DFT results

Within r²SCAN+SOC, Hg3ZnSe3Te (Pm) is found to have a formation energy of -0.37 eV/atom.

CaCdZn3Se5 (Imm2) was studied in AM05, where its formation energy equals -0.78 eV/atom.

Within HSE06, BaPtAuIn (R3m) is found to have a density of states within about 0.2 eV of the Fermi level of 0.414 states/eV per atom and a mean Fermi velocity of 7.404 10⁵ m/s.

Within r²SCAN, La2Cu (P-3m1) is found to have a density of states within about 0.2 eV of the Fermi level of 0.927 states/eV per atom, a Drude plasma energy (along c) of 4.290 eV and a resistivity times mean free path, ρλ (along c) of 12.62 10⁻¹⁶ Ω m².

Ta2MoWS8 (P1) was studied in rVV10, where its formation energy equals -1.04 eV/atom.

KAgGeCl6 (F-43m) was studied in HSE06, where its calculated smallest direct gap equals 3.243 eV.

Within PET-MAD-S 1.6 (machine-learned potential), Hf2CAs (R3m) is found to have a shear modulus (Hill average) of 115.7 GPa, a Young's modulus (Hill average) of 278.9 GPa, an elastic constant C11 of 281.8 GPa, an elastic constant C12 of 66.81 GPa, an elastic constant C13 of 101.2 GPa and an elastic constant C33 of 326.9 GPa.

Within MACE-MPA-0 (machine-learned potential), Zr2Pt3Al (R-3m) is found to have a bulk modulus of 179 GPa.

Within r²SCAN, Ca2La4Sn2ON (I4/mmm) is found to have a formation energy of -1.42 eV/atom.

Within SG4, GeSi7C2 (R3m) (at 2 gigapascals) is found to have a volume of 15.7 Å³/atom.

MgNiIn (I4mm) (on the lattice of MgPtIn) was studied in PBEsol, where its density of states within about 0.2 eV of the Fermi level equals 0.445 states/eV per atom, its mean Fermi velocity equals 6.318 10⁵ m/s, its Drude plasma energy (mean over directions) equals 5.413 eV, its Drude plasma energy (in the basal plane) equals 5.527 eV, its Drude plasma energy (along c) equals 5.176 eV and its resistivity times mean free path, ρλ (mean over directions) equals 11.58 10⁻¹⁶ Ω m².

Within HSE06, Fr2Ag3Cl5 (C2/m) is found to have a formation energy of -1.18 eV/atom.

PtAs (P-3m1) was studied in rev-vdW-DF2, where its density of states within about 0.2 eV of the Fermi level equals 0.369 states/eV per atom and its mean Fermi velocity equals 8.907 10⁵ m/s.

Within PBEsol, Ti4Pt4Sn3Si (P-43m) is found to have a formation energy of -0.88 eV/atom.

Within PBEsol, Ba2SrMn2O8 (R-3m) (-1.5% isotropic strain within the (0001) plane) (remark: without LO-TO splitting) is found to have a highest zone-center phonon frequency of 859 cm-1.

Within PET-OMat-S (machine-learned potential), BaSe2S (P-421m) (-3% [100] uniaxial strain) is found to have a lowest optical phonon at the zone centre (negative if imaginary) of 52.31 cm⁻¹.